First-principles data

We ran r²SCAN on C on O's site next to interstitial H in beta-Ga2O3 (C2/m) (charge +3, at a 3-fold site of O, C1 but nearly Cs symmetry, atom: the defect's H, with 1 C as neighbours) and found that its Einstein wavenumber ν̃_E in the stiffest direction with the remaining atoms held fixed is 2953 cm-1, its Einstein wavenumber along the intermediate principal axis (all other atoms fixed) is 1311 cm-1 and its single-atom vibrational frequency in the softest direction with all other atoms frozen is 1255 cm-1.

When v_O-Al_Si in alpha-quartz SiO₂ (P3₂21, #154) (charge +1, C1 symmetry, atom: the defect's Al, with 3 O as neighbours) is calculated with r²SCAN, the Einstein wavenumber ν̃_E in the stiffest direction with the remaining atoms held fixed is 690 cm-1, the Einstein wavenumber along the intermediate principal axis (all other atoms fixed) is 662 cm-1 and the single-atom vibrational frequency in the softest direction with all other atoms frozen is 214 cm-1.

When N on O's site in InGaZnO4 (P2/m) (Ga and Zn ordered in rows, charge 0, Cs symmetry, atom: the defect's N, with 2 Ga and 1 Zn as neighbours) is calculated with RPBE at r²SCAN's lattice, the Einstein wavenumber ν̃_E in the stiffest direction with the remaining atoms held fixed is 637 cm-1.

When v_Zr-P_Si in zircon-type ZrSiO₄ (charge -3, C2v symmetry, atom: the defect's P, with 4 O as neighbours) is calculated with r²SCAN, the Einstein wavenumber ν̃_E in the stiffest direction with the remaining atoms held fixed is 832 cm-1, the Einstein wavenumber along the intermediate principal axis (all other atoms fixed) is 751 cm-1 and the single-atom vibrational frequency in the softest direction with all other atoms frozen is 636 cm-1.

We ran PBEsol at r²SCAN's lattice on Ge_C-B_C in cubic diamond (C) (charge +1, C3v symmetry, atom: the defect's B, with 3 C and 1 Ge as neighbours) and found that its Einstein wavenumber ν̃_E in the stiffest direction with the remaining atoms held fixed is 1021 cm-1.

We ran r²SCAN on Si_C-F_C in 4H-SiC (4H polytype, charge +3, C1 symmetry, atom: the defect's F, with 2 Si as neighbours) (remark: the structure may be metastable in r2SCAN) and found that its Einstein wavenumber ν̃_E in the stiffest direction with the remaining atoms held fixed is 361 cm-1, its Einstein wavenumber along the intermediate principal axis (all other atoms fixed) is 265 cm-1 and its single-atom vibrational frequency in the softest direction with all other atoms frozen is 230 cm-1.

When P_Si-O_N in beta-Si₃N₄ (charge 0, Cs symmetry, atom: the defect's O, with 2 Si as neighbours) is calculated with r²SCAN, the Einstein wavenumber ν̃_E in the stiffest direction with the remaining atoms held fixed is 886 cm-1, the Einstein wavenumber along the intermediate principal axis (all other atoms fixed) is 524 cm-1 and the single-atom vibrational frequency in the softest direction with all other atoms frozen is 359 cm-1.

When Zn on Si's site next to interstitial F in diamond cubic Si (Fd-3m) (charge -1, C1 symmetry, atom: the defect's F, with 1 Si and 1 Zn as neighbours) is calculated with r²SCAN, the Einstein wavenumber ν̃_E in the stiffest direction with the remaining atoms held fixed is 675 cm-1, the Einstein wavenumber along the intermediate principal axis (all other atoms fixed) is 133 cm-1 and the single-atom vibrational frequency in the softest direction with all other atoms frozen is 96 cm-1.

When F on O's site in monoclinic ZrO2 (P21/c) (charge +1, at a 3-fold site of O, C1 symmetry, atom: the defect's F, with 3 Zr and 2 O as neighbours) is calculated with HSE06 at r²SCAN's lattice, the Einstein wavenumber ν̃_E in the stiffest direction with the remaining atoms held fixed is 443 cm-1.

When a vacancy of O next to interstitial H in α-Al2O3 (R-3c) (charge +1, C2 symmetry, atom: the defect's H, with 4 Al as neighbours) is calculated with r²SCAN (remark: the H fills the vacancy), the Einstein wavenumber ν̃_E in the stiffest direction with the remaining atoms held fixed is 1237 cm-1, the Einstein wavenumber along the intermediate principal axis (all other atoms fixed) is 1107 cm-1 and the single-atom vibrational frequency in the softest direction with all other atoms frozen is 957 cm-1.

We ran HSE06 at r²SCAN's lattice on N_O in monoclinic HfO₂ (P2₁/c, #14) (charge -1, at a 4-fold site of O, C1 symmetry, atom: the defect's N, with 4 Hf and 2 O as neighbours) and found that its Einstein wavenumber ν̃_E in the stiffest direction with the remaining atoms held fixed is 672 cm-1.

When Oᵢ in rutile SnO₂ (charge 0, C2 symmetry, atom: the defect's O, with 1 O and 2 Sn as neighbours) is calculated with r²SCAN, the Einstein wavenumber ν̃_E in the stiffest direction with the remaining atoms held fixed is 680 cm-1, the Einstein wavenumber along the intermediate principal axis (all other atoms fixed) is 500 cm-1 and the single-atom vibrational frequency in the softest direction with all other atoms frozen is 291 cm-1.

When Zr on In's site next to interstitial O in bixbyite In2O3 (Ia-3) (charge +1, C1 symmetry, atom: the defect's O, with 1 O, 1 Zr and 1 In as neighbours) is calculated with r²SCAN, the Einstein wavenumber ν̃_E in the stiffest direction with the remaining atoms held fixed is 712 cm-1, the Einstein wavenumber along the intermediate principal axis (all other atoms fixed) is 525 cm-1 and the single-atom vibrational frequency in the softest direction with all other atoms frozen is 244 cm-1.

We ran r²SCAN on Hᵢ-B_Mg in B1 MgO (charge +2, Cs symmetry, atom: the defect's H, with 1 O as neighbours) and found that its Einstein wavenumber ν̃_E in the stiffest direction with the remaining atoms held fixed is 3448 cm-1, its Einstein wavenumber along the intermediate principal axis (all other atoms fixed) is 915 cm-1 and its single-atom vibrational frequency in the softest direction with all other atoms frozen is 683 cm-1.

When interstitial H in HfSiO4 (I41/amd) (charge -1, C2h symmetry, atom: the defect's H, with 2 Si as neighbours) is calculated with r²SCAN, the Einstein wavenumber ν̃_E in the stiffest direction with the remaining atoms held fixed is 2175 cm-1, the Einstein wavenumber along the intermediate principal axis (all other atoms fixed) is 1429 cm-1 and the single-atom vibrational frequency in the softest direction with all other atoms frozen is 967 cm-1.

When Mg_Al-Be_Al in wurtzite AlN (charge 0, C1 symmetry, atom: the defect's Be, with 3 N as neighbours) is calculated with PBEsol at r²SCAN's lattice, the Einstein wavenumber ν̃_E in the stiffest direction with the remaining atoms held fixed is 608 cm-1.

When Si_Y-Al_Y in C-type Y₂O₃ (charge -1, C1 symmetry, atom: the defect's Si, with 3 O as neighbours) is calculated with r²SCAN (remark: the structure may be metastable in r2SCAN), the Einstein wavenumber ν̃_E in the stiffest direction with the remaining atoms held fixed is 468 cm-1, the Einstein wavenumber along the intermediate principal axis (all other atoms fixed) is 401 cm-1 and the single-atom vibrational frequency in the softest direction with all other atoms frozen is 353 cm-1.

We ran r²SCAN on N_O-N_O in zincite (ZnO) (charge +2, C1 symmetry, atom: the other of the defect's two N, with 1 N and 2 Zn as neighbours) (remark: the structure may be metastable in r2SCAN; the structure changed as it relaxed) and found that its Einstein wavenumber ν̃_E in the stiffest direction with the remaining atoms held fixed is 1600 cm-1, its Einstein wavenumber along the intermediate principal axis (all other atoms fixed) is 228 cm-1 and its single-atom vibrational frequency in the softest direction with all other atoms frozen is 144 cm-1.

We ran PBEsol at r²SCAN's lattice on C on N's site next to a vacancy of O in Si2N2O (Cmc21) (charge 0, C1 symmetry, atom: the defect's C, with 3 Si as neighbours) and found that its Einstein wavenumber ν̃_E in the stiffest direction with the remaining atoms held fixed is 869 cm-1.

When Si_As-S_As in cubic GaAs (charge 0, Cs symmetry, atom: the defect's Si, with 4 Ga as neighbours) is calculated with r²SCAN, the Einstein wavenumber ν̃_E in the stiffest direction with the remaining atoms held fixed is 361 cm-1, the Einstein wavenumber along the intermediate principal axis (all other atoms fixed) is 360 cm-1 and the single-atom vibrational frequency in the softest direction with all other atoms frozen is 343 cm-1.

We ran r²SCAN on N_O-F_O in monoclinic HfZrO₄ (Pc, #7) (polar orthorhombic phase, Hf and Zr in alternate (001) planes, charge +2, at a 3-fold site of O, C1 symmetry, atom: the defect's F, with 2 Hf, 1 Zr and 2 O as neighbours) (remark: the structure may be metastable in r2SCAN) and found that its Einstein wavenumber ν̃_E in the stiffest direction with the remaining atoms held fixed is 433 cm-1, its Einstein wavenumber along the intermediate principal axis (all other atoms fixed) is 308 cm-1 and its single-atom vibrational frequency in the softest direction with all other atoms frozen is 238 cm-1.

When a vacancy of Ga next to interstitial H in wurtzite GaN (P63mc) (charge -1, C1 but nearly Cs symmetry, atom: the defect's H, with 1 N as neighbours) is calculated with r²SCAN, the Einstein wavenumber ν̃_E in the stiffest direction with the remaining atoms held fixed is 3170 cm-1, the Einstein wavenumber along the intermediate principal axis (all other atoms fixed) is 1024 cm-1 and the single-atom vibrational frequency in the softest direction with all other atoms frozen is 953 cm-1.